Simulation summary

## zircon-type HfSiO₄, (Ti_Hf + P_Si) complex, charge -1, spin 1, about Cs symmetry, nucleus: Ti with 7 O at 2.13 to 2.46 Å, part of the defect and with the most spin
HSE06 results
remark: transition-metal guests' couplings missed their lab check; much of the isotropic part may be the PAW potential's error; the orbital term is left out, and may be large
principal ⁴⁷Ti hyperfine value (smallest in size): 33.5 MHz
principal ⁴⁷Ti hyperfine value (middle in size): 50.0 MHz
principal ⁴⁷Ti hyperfine value (largest in size): 51.1 MHz
core-polarization part of the isotropic ⁴⁷Ti hyperfine coupling: 55.2 MHz

## rutile TiO₂, (Mg_Ti + Mg_Ti) complex, charge -1, spin 1/2, about C1 symmetry, nucleus: Ti with 6 O at 1.80 to 2.16 Å, 2.16 Å from the atom with the most spin
HSE06 results
remark: this charge is never the stable one
principal ⁴⁷Ti hyperfine value (smallest in size): 1.20 MHz
principal ⁴⁷Ti hyperfine value (middle in size): 1.30 MHz
principal ⁴⁷Ti hyperfine value (largest in size): 1.38 MHz
core-polarization part of the isotropic ⁴⁷Ti hyperfine coupling: -0.37 MHz

## monoclinic ZrO₂, (Ti_Zr + La_Zr) complex, charge -2, spin 1/2, about C1 symmetry, nucleus: Ti with 7 O at 1.92 to 2.66 Å, part of the defect and with the most spin
HSE06 results
remark: transition-metal guests' couplings missed their lab check; much of the isotropic part may be the PAW potential's error; the orbital term is left out, and may be large
principal ⁴⁷Ti hyperfine value (smallest in size): 13.0 MHz
principal ⁴⁷Ti hyperfine value (middle in size): 46.9 MHz
principal ⁴⁷Ti hyperfine value (largest in size): 74.8 MHz
core-polarization part of the isotropic ⁴⁷Ti hyperfine coupling: 61.0 MHz